Simulation summary

crystal & space group & system & functional & remark & substitutional energy [eV] \\
\hline
ordered Cd$_{0.125}$Hg$_{0.5}$Zn$_{0.375}$Te & Cm & point defect Sb$_{Hg}$ (site 1 of 4), site fraction 1/12 & r2SCAN+rVV10 & doubtful: it includes the strain energy of another functional's geometry & 1.53 \\
CdI2-type zirconium ditelluride & - & point defect Ca$_{Zr}$, site fraction 1/9 & HSE06 hybrid DFT & doubtful: it includes the strain energy of another functional's geometry & 0.92 \\
ZrPdAs & P63/mmc & Y substituting for Zr (site 1 of 2), 1 in 16 & PET-OMat-S (machine-learned potential) & - & -1.05 \\
Al$_{5}$Ag$_{4}$ & C2/m & point defect Pb$_{Ag}$ (next to 5 Ag and 7 Al), site fraction 1/12 & r2SCAN meta-GGA & doubtful & 1.12 \\
SnAu$_{5}$ & R32 & point defect Li$_{Au}$ (next to 10 Au and 2 Sn), site fraction 1/20 & PET-OMAD-S (machine-learned potential) & - & -1.25 \\
Zr2IBr5 & Amm2 & S substituting for I, 1 in 4 & PET-OMAD-S+D3(BJ) (machine-learned potential) & - & -0.23 \\
SnAlZn$_{2}$Ba & I4mm & point defect In$_{Al}$, site fraction 1/5 & MACE-MPA-0 (machine-learned potential) & - & -0.23 \\
wurtz-stannite HgCu$_{2}$SiS$_{4}$ & - & point defect Co$_{Hg}$, site fraction 1/4 & MACE-MPA-0 (machine-learned potential) & - & 0.28 \\
chalcopyrite In$_{0.5}$Ga$_{0.5}$Sb & - & point defect Si$_{In}$, site fraction 1/8 & DFT (PBEsol) & doubtful & 1.09 \\
Sn7Ge2Si5 & R3m & As substituting for Ge (next to 1 Si and 3 Sn), 1 in 6 & r2SCAN+SOC & doubtful: it includes the strain energy of another functional's geometry & 0.42 \\
Ga$_{2}$In$_{4}$PdLa & P4/mmm & point defect Cd$_{In}$, site fraction 1/16 & DFT (PBEsol) & - & 0.02 \\
Zr3TiN & R-3m & O substituting for N, 1 in 7 & r2SCAN meta-GGA & - & -2.07 \\
PdMnTe & R3m & point defect Fe$_{Mn}$, site fraction 1/8 & rMS-RPBEl & doubtful: it includes the strain energy of another functional's geometry & 1.11 \\
tantalum (Ta) & Im$\bar{3}$m & point defect Co$_{Ta}$, site fraction 1/32 & DFT-LDA & doubtful: it includes the strain energy of another functional's geometry & -0.09 \\
TiSnS2Se2 & P3m1 & P substituting for Se (site 3 of 4), 1 in 16 & rVV10 & - & 1.27 \\
wurtzite zinc oxide & P6$_{3}$mc & point defect H$_{O}$, site fraction 1/24 & r2SCAN meta-GGA & - & 4.63 \\
A15 IrTi$_{3}$ & Pm$\bar{3}$n & point defect Mg$_{Ir}$, site fraction 1/8 & HSE06 hybrid DFT & - & 3.35 \\
Pb$_{2}$Pt & I4/mcm & point defect As$_{Pb}$, site fraction 1/16 & r2SCAN meta-GGA & - & 0.44 \\
Nb$_{4}$Ta$_{3}$Zr & P4/mmm & point defect Na$_{Zr}$, site fraction 1/4 & r2SCAN meta-GGA & doubtful & 2.61 \\
SrTiSn3 & P63/mmc & Nb substituting for Ti, 1 in 6 & MACE-MPA-0 (machine-learned potential) & - & 0.39 \\
zinc blende ZnS & F$\bar{4}$3m & point defect Bi$_{S}$, site fraction 1/16 & SCAN & doubtful: it includes the strain energy of another functional's geometry & 4.21 \\
Ti4IrCo & P4/mmm & W substituting for Ti (next to 4 Co, 1 Ir and 9 Ti), 1 in 16 & r2SCAN meta-GGA & - & 0.48 \\
fluorite-type Sn$_{2}$Pt & - & point defect Pb$_{Pt}$, site fraction 1/8 & DFT (PBEsol) & doubtful & 3.18 \\
Bi$_{3}$Ga$_{3}$Y$_{10}$ & P$\bar{6}$2m & point defect Zr$_{Y}$ (next to 3 Bi, 2 Ga and 10 Y), site fraction 1/20 & HSE06 hybrid DFT & - & 0.93 \\
Al$_{4}$CuPd$_{3}$La$_{2}$ & P$\bar{4}$m2 & point defect Li$_{Cu}$, site fraction 1/4 & DFT (PBEsol) & - & 0.27 \\
TaY$_{3}$O$_{7}$ & Cmcm & point defect Mo$_{Ta}$, site fraction 1/4 & HSE06 hybrid DFT & doubtful: it includes the strain energy of another functional's geometry & 3.92 \\
Ni$_{4}$TiP$_{2}$ & P4$_{2}$/mnm & point defect Te$_{P}$, site fraction 1/8 & BEEF-vdW & - & 2.37 \\
WP4 & C2/c & Te substituting for P (next to 2 P and 2 W), 1 in 24 & DFT (PBEsol) & - & 2.42 \\
PdFe$_{2}$Nb$_{8}$Sb$_{4}$ & C2 & point defect Mo$_{Nb}$, site fraction 1/16 & r2SCAN+SOC & doubtful: it includes the strain energy of another functional's geometry & 0.72 \\
In$_{3}$ZrSc$_{12}$ & P4/mmm & point defect Zn$_{In}$ (site 2 of 2), site fraction 1/6 & DFT (PBEsol) & - & 0.88 \\
PtZrHfSe$_{6}$ & P3m1 & point defect P$_{Se}$ (site 6 of 6), site fraction 1/24 & r2SCAN+rVV10 & - & 0.91 \\
germanium nitride (Ge$_{3}$N$_{4}$) & I4$_{1}$/amd & point defect Zn$_{Ge}$ (4-fold site), site fraction 1/12 & r2SCAN meta-GGA & - & 3.04 \\